compound; space group; case; theory; remark; result; experiment
Ti2Al; Pnma; (010) surface, 9.0 Å film; r²SCAN; -; "mean nearest-neighbor separation 2.764 Å; geometric slab thickness excluding atomic radii 6.835 Å; shortest interatomic contact 2.759 Å"; -
monoclinic NiPd2CoFeMn3; C2/m, no. 12; -; GGA-PBEsol; -; "polycrystalline longitudinal sound velocity 5.194 km s⁻¹; transverse sound velocity vt of the polycrystalline aggregate 2.424 km s⁻¹; Debye temperature derived from elastic moduli 346.0 K"; -
tetragonal TiCs2ClBr5; I4mm, no. 107; (100) slab, d_slab = 11.2 Å; GGA-PBEsol; -; E_vac − E_CBM 4.9 eV; -
CaMgAl; C2/m; -; vdW-DF-C09; -; DOS within ~0.4 eV of EF 0.578 states/eV per atom; -
monoclinic Ge2SnCl4F4; C2/m, no. 12; -; r2SCAN+rVV10; -; formation energy per atom -1.7 eV/atom; -
Mg4Ta3MnN8; R-3m; neutral Mg-on-Ta antisite, 32-atom cell; HSEsol; -; "net spin magnetization integrated over the cell 8.532 μ_B; maximum local spin moment 4.208 μ_B"; -
Pt4Cu; R-3m; -; PET-OMat-S (machine-learned potential); -; K0 218 GPa; -
MgTi3O6; R-3; -; LDA; doubtful: the gap is so narrow that the bands may be inverted; directionally averaged hole effective mass (harmonic mean) 2.239 m_0; -
monoclinic ordered Cd0.25Zn0.75S0.5Se0.5; Pm, no. 6; -; r²SCAN; -; "a 6.530 Å; unit-cell edge length b 3.977 Å; cell length c 6.940 Å"; -
cubic Cu7YO12; Im-3, no. 204; neutral O self-interstitial (O_i), 40-atom supercell, elemental reference states; LDA; doubtful: it includes the strain energy of another functional's geometry; defect formation enthalpy ΔHf 1.7 eV; -
rhombohedral TaZr3Ca4N8; R-3m, no. 166; W atom occupying a Zr lattice site (W_Zr), 1 in every 6 substituted; optB88-vdW; -; DOS within ~0.4 eV of EF 0.213 states/eV per atom; -
trigonal ordered SnS0.75Se1.25; P3m1, no. 156; P atom occupying a Se lattice site (P_Se) (site 2 of 5), 1 in every 15 substituted; rev-vdW-DF2; doubtful; substitution energy 1.7 eV; -
orthorhombic MgHN; Ama2, no. 40; (110) slab, d_slab = 7.0 Å; HSE06; -; E_vac − E_VBM 5.3 eV; -
K3Ag3SbAs; R3m; -; SevenNet-0+D3(BJ) (machine-learned potential); -; Debye temperature derived from elastic moduli 159.6 K; -
orthorhombic Cu2O; Cmcm, no. 63; -; HSE12s; -; calculated band gap 2.2 eV; Cu2O (Pn-3m): band gap 2.1 eV (298 K)
trigonal Al9CuNi2Pt3; P3m1, no. 156; Au atom occupying a Pt lattice site (Au_Pt) (site 1 of 3), 1 in every 9 substituted; HISS; -; DOS within ~0.4 eV of EF 0.151 states/eV per atom; -